At the HSE level, RbUCl5 (C2/c) shows a largest absolute integrated magnetization in any U atomic sphere of 1.86 μ_B.

At the HSE level, ZrNiIrIn (F-43m) shows a largest absolute integrated magnetization in any Ni atomic sphere of 1.05 μ_B.

At the HSE level, Ni(NO3)2 (Pmn21) shows a largest absolute integrated magnetization in any Ni atomic sphere of 1.71 μ_B.

At the HSE level, Ba4FeRuO8 (Cmmm) shows a largest absolute integrated magnetization in any Fe atomic sphere of 3.98 μ_B, a largest absolute integrated magnetization in any Ru atomic sphere of 1.63 μ_B and a largest absolute integrated magnetization in any O atomic sphere of 0.18 μ_B.

According to HSE, Na3Li3CoF8 (C2/m) has a largest absolute integrated magnetization in any Co atomic sphere of 2.63 μ_B.

According to HSE, Co2PoO3Cl2 (P21/m) has a largest absolute integrated magnetization in any Co atomic sphere of 2.58 μ_B.

At the HSE level, Co2(SO4)3 (R-3c) shows a largest absolute integrated magnetization in any Co atomic sphere of 3.18 μ_B.

At the HSE level, K3Zn2F8 (R-3m) shows a largest absolute integrated magnetization in any F atomic sphere of 0.12 μ_B.